{"compound": "Pt3Ag5", "space_group": "Cmmm", "method": "r2SCAN", "maximum distance from Pt to its first-shell neighbors [angstrom]": 2.897}
{"compound": "TiCoPtAl", "space_group": "Pmma", "method": "r2SCAN", "maximum distance from Pt to its first-shell neighbors [angstrom]": 2.876}
{"compound": "MnFePtNi", "space_group": "Pmmm", "system": "-0.75% biaxial strain parallel to (001)", "method": "PBEsol", "maximum distance from Pt to its first-shell neighbors [angstrom]": 2.595, "out-of-plane strain ε⊥ for the (001) orientation [%]": 0.757}
{"compound": "Te2PtS6", "space_group": "C2/m", "system": "+1.5% uniaxial deformation along [010]", "method": "HSE06+D3", "maximum distance from Pt to its first-shell neighbors [angstrom]": 2.381, "mean lateral strain ε_lat [%]": -0.467}
{"compound": "Pt3Si", "space_group": "C2/m", "system": "+1.5% biaxial strain parallel to (001)", "method": "r2SCAN", "maximum distance from Pt to its first-shell neighbors [angstrom]": 3.134, "out-of-plane strain ε⊥ for the (001) orientation [%]": -1.867}
{"compound": "Fe2Pt2Ni3", "space_group": "Cmmm", "system": "+1% uniaxial deformation along [100]", "method": "PBEsol", "maximum distance from Pt to its first-shell neighbors [angstrom]": 2.754, "mean lateral strain ε_lat [%]": -0.304}
{"compound": "Nb4CoPt3Al4", "space_group": "Pm", "system": "-2.4% uniaxial deformation along [010]", "method": "r2SCAN", "maximum distance from Pt to its first-shell neighbors [angstrom]": 2.546, "mean lateral strain ε_lat [%]": 1.079}
{"compound": "PtCuAl", "space_group": "Imma", "system": "at 10 GPa", "method": "r2SCAN", "maximum distance from Pt to its first-shell neighbors [angstrom]": 3.003, "relative change in volume ΔV/V0 [%]": -4.832}
{"compound": "V2Pt3", "space_group": "Immm", "method": "r2SCAN", "maximum distance from Pt to its first-shell neighbors [angstrom]": 2.798}
{"compound": "SnPtS2Te2", "space_group": "P2/m", "system": "-2.4% biaxial strain parallel to (001)", "method": "rev-vdW-DF2", "maximum distance from Pt to its first-shell neighbors [angstrom]": 2.704, "out-of-plane strain ε⊥ for the (001) orientation [%]": 1.803}
{"compound": "CoPt7Ge4", "space_group": "Pm", "system": "+2% biaxial strain parallel to (001)", "method": "PBEsol", "maximum distance from Pt to its first-shell neighbors [angstrom]": 3.303, "out-of-plane strain ε⊥ for the (001) orientation [%]": -2.522}
{"compound": "CsRbK2Pt2Te4", "space_group": "C2", "system": "-0.5% biaxial strain parallel to (010)", "method": "HSE06", "maximum distance from Pt to its first-shell neighbors [angstrom]": 2.651, "out-of-plane strain ε⊥ for the (010) orientation [%]": 0.258}
{"compound": "Zr2Pt2Te3Se5", "space_group": "Pm", "system": "+1.6% uniaxial deformation along [010]", "method": "r²SCAN+rVV10", "maximum distance from Pt to its first-shell neighbors [angstrom]": 2.642, "mean lateral strain ε_lat [%]": -0.520}
{"compound": "ZrPtS4", "space_group": "P2/m", "system": "-1% uniaxial deformation along [001]", "method": "r²SCAN+D3(BJ)", "maximum distance from Pt to its first-shell neighbors [angstrom]": 2.435, "mean lateral strain ε_lat [%]": 0.209}
{"compound": "AgPtCu2", "space_group": "P2/c", "system": "-1% biaxial strain parallel to (001)", "method": "r2SCAN", "maximum distance from Pt to its first-shell neighbors [angstrom]": 2.790, "out-of-plane strain ε⊥ for the (001) orientation [%]": 0.844}
{"compound": "Hf3PtS2Se6", "space_group": "P2/m", "system": "-0.5% uniaxial deformation along [010]", "method": "HSE06+D3", "maximum distance from Pt to its first-shell neighbors [angstrom]": 2.555, "mean lateral strain ε_lat [%]": 0.090}
{"compound": "PtPdHgIn", "space_group": "Pmmm", "system": "at 4 GPa", "method": "r2SCAN", "maximum distance from Pt to its first-shell neighbors [angstrom]": 3.017, "relative change in volume ΔV/V0 [%]": -2.506}
{"compound": "TiSn2PtS8", "space_group": "Cm", "system": "at 4 GPa", "method": "r²SCAN+rVV10", "maximum distance from Pt to its first-shell neighbors [angstrom]": 2.386, "relative change in volume ΔV/V0 [%]": -9.007}
{"compound": "Co3PtCu4", "space_group": "P2/m", "system": "+1.6% biaxial strain in the (001) plane", "method": "r2SCAN", "maximum distance from Pt to its first-shell neighbors [angstrom]": 2.684, "out-of-plane strain ε⊥ for the (001) orientation [%]": -2.567}
{"compound": "CrPt5", "space_group": "Pm", "system": "-1.2% uniaxial deformation along [010]", "method": "PBEsol", "maximum distance from Pt to its first-shell neighbors [angstrom]": 2.904, "mean lateral strain ε_lat [%]": 0.368}
{"compound": "V3PtB4", "space_group": "Pmmm", "system": "-1.5% biaxial strain parallel to (001)", "method": "r2SCAN", "maximum distance from Pt to its first-shell neighbors [angstrom]": 2.332, "out-of-plane strain ε⊥ for the (001) orientation [%]": 1.579}
{"compound": "CePt", "space_group": "Cmcm", "system": "+1.2% uniaxial deformation along [100]", "method": "PBEsol", "maximum distance from Pt to its first-shell neighbors [angstrom]": 3.166, "mean lateral strain ε_lat [%]": -0.442}
{"compound": "W2Pt4Ni3", "space_group": "C2/m", "system": "-1.2% uniaxial deformation along [100]", "method": "r2SCAN", "maximum distance from Pt to its first-shell neighbors [angstrom]": 2.772, "mean lateral strain ε_lat [%]": 0.417}
{"compound": "CoPt2Cu2Al", "space_group": "Fmm2", "method": "PBEsol", "maximum distance from Pt to its first-shell neighbors [angstrom]": 2.920}